fluorinated rutile SnO2(110), with 9.3 F per nm², reaction Sn* + 4 F* + 3 CH3SH(g) → Sn vacancy + SnF(SCH3)3(g) + 3 HF(g) at a top Sn atom (originally bonded to 5 O and 1 F), 1.29 nm² cell
functional: rev-vdW-DF2//r2SCAN+rVV10
remark: r2SCAN+rVV10 missed its lab check on which materials etch; sensitive to the slab's thickness
overall reaction energy, normalised to the number of atoms removed: 3.99 eV

SiO<sub>2</sub>(101) (α-cristobalite, 4.9 single silanols/nm²), reaction O-InMe2* + glycol → O-InMe(OCH2CH2OH)* + CH4 (co-reactant's ligand exchange; following O-H* + InMe3 → O-InMe2* + CH4; the grafted In is bonded to one O and one OH of the surface), simulation box cross-sectional area: 1.63 nm2
functional: rev-vdW-DF2//r2SCAN+rVV10
remark: not checked against measurements
ΔE<sub>rxn</sub> (separated reactants → separated products): -0.92 eV
overall reaction energy at the most favourable site found (isolated reactants → isolated products): -1.33 eV
ΔE (separated reactants → adsorbed products, before desorption): -1.11 eV
energy of desorption of the volatile reaction product: 0.19 eV

aluminium nitride (AlN) (P6<sub>3</sub>mc, #186), cleavage fracture on a (10-10) plane decorated with C_N substitutional defects, B4 structure, planar density of carbon atoms 1.62/nm², equivalent to 1 in 4 primitive cells of the plane, zero net cell charge, atomic layers 1.79 Å apart at the cleavage plane, each half ending in Al and N
functional: DFT-r2SCAN
remark: not checked against measurements; may depend on the slab's thickness
relaxed ΔW<sub>sep</sub> per C atom (bulk-to-surface E<sub>seg</sub>, negative if embrittling): -0.78 eV
relative change in relaxed cleavage energy compared with the pristine crystal: -4.2 %
Griffith work of fracture after relaxation (both fracture surfaces together): 4.64 J/m²

(0001) face of beta-Si<sub>3</sub>N<sub>4</sub> carrying 6.0 NH<sub>2</sub> sites and 6.0 NH sites per nm², band of the antisymmetric Si-N stretch of N bonded to Hf and two Si (one mode per cell) at the reacting site before the step N-HfCl(NH2)2* + NH3 → N-Hf(NH2)3* + HCl (earlier: HfCl4 binds at N-H and loses Cl as HCl, then NH3 replaces the grafted group's Cl with NH2, releasing HCl (twice)), computational cell 1.5 nm² in area
functional: DFT-PBEsol
remark: not checked against measurements; rough, from few k-points
sum of the two in-plane components of the infrared intensity per cell: 860 km/mol

the reaction CH3C(O)CHCCH2* → CH3C(O)CHCCH* + H* on Sc/Si-terminated ScSi(010) (axes c < a < b)
functional: RPBE//rev-vdW-DF2
remark: not checked against measurements
reaction energy with each species adsorbed separately: 0.17 eV

In2O3 (Ia-3) with Sb on 1.56% of the In sites (4.8×10²⁰ cm⁻³), periodic array of neutral dopants, site beside 6 O, at the undoped r2SCAN lattice
functional: DFT-r2SCAN
remark: not checked against measurements
spin-orbit correction to the Fermi energy measured from the conduction band minimum of the undoped host with rigid bands at the same electron density: -0.001 eV

reaction 2/3 ScSi(s) + SiH2I2(g) → 2/3 ScI3(s) + 5/3 Si(s) + H2(g)
functional: RPBE//rev-vdW-DF2
remark: not checked against measurements
ΔE<sub>el</sub> for the reaction: -0.98 eV
reaction Gibbs energy at 200 °C with all gaseous species at partial pressures of 1 bar: -0.69 eV
reaction Gibbs energy at 300 °C with all gaseous species at partial pressures of 1 bar: -0.63 eV
reaction Gibbs energy at 400 °C with all gaseous species at partial pressures of 1 bar: -0.58 eV

bond scission in SiH<sub>3</sub>Cl* yielding SiH<sub>3</sub>* + Cl* on Si-terminated TaSi<sub>2</sub>(10-12) after adsorption of an additional 11.8 Si atoms nm⁻², slab area 1.53 × 10⁻¹⁴ cm² per cell
functional: harmonic transition-state theory on RPBE//rev-vdW-DF2
remark: the reactant is unbound in this method, so this means little
log10 k<sub>f</sub>(200 °C) in s⁻¹: 6.0
log10 k<sub>f</sub>(300 °C) in s⁻¹: 7.0
log10 k<sub>f</sub>(400 °C) in s⁻¹: 7.6

gaseous SeF4, name: selenium tetrafluoride
functional: binary-encounter-Bethe (BEB) theory on G0W0 levels//ωB97X-D3(BJ)
remark: this method missed its lab check
peak electron-impact total ionization cross section (TICS): 7.83 Å²

iridium monosilicide (IrSi) (Pnma, #62), Na diffusion by exchange with a vacancy, replacing silicon, paired with a silicon vacancy, b the shortest and c the longest axis
functional: DFT-r2SCAN
remark: not checked against measurements; an upper bound; activation energies built on it missed their lab check
E<sub>m</sub> along [010]: 1.91 eV
upper bound on the migration barrier within the (001) plane: 2.27 eV
upper-bound activation energy for migration in three dimensions: 2.56 eV
highest saddle-point energy for solute jumps, relative to the most stable solute–vacancy pair: 0.69 eV

CO<sub>2</sub>(a) → CO(a) + O(a) on the Ir(100) facet
functional: harmonic transition-state theory on RPBE//rev-vdW-DF2
remark: the reactant is unbound in this method, so this means little
log10 k<sub>f</sub>(200 °C) in s⁻¹: 13.0
log10 k<sub>f</sub>(300 °C) in s⁻¹: 13.1
log10 k<sub>f</sub>(400 °C) in s⁻¹: 13.1

N vacancy near the SiO<sub>2</sub>/Al<sub>0.25</sub>Ga<sub>0.75</sub>N interface, polar faces of Al<sub>0.25</sub>Ga<sub>0.75</sub>N, 0.7 Å into the Al0.25Ga0.75N from interface 2, the N face, (000-1), of Al0.25Ga0.75N against SiO2, total charge +1, reaction: among the atoms of the N vacancy + H2, a step that breaks Al-H, Ga-H, Ga-H and Si-H and forms Al-H, Ga-H, Ga-H and Si-H
functional: r2SCAN + transition-state theory with a kT/h prefactor
remark: one path at one site in one model; a more direct path may be much lower; not checked against measurements
log10(k<sub>forward</sub> [s⁻¹]), ZPE included, at 125 °C: -22.3
log10(k<sub>forward</sub> [s⁻¹]), ZPE included, at 400 °C: -7.7
log10 of the backward rate constant in s⁻¹, including ZPE correction, at 125 °C: -22.3
log10 of the backward rate constant in s⁻¹, including ZPE correction, at 400 °C: -7.7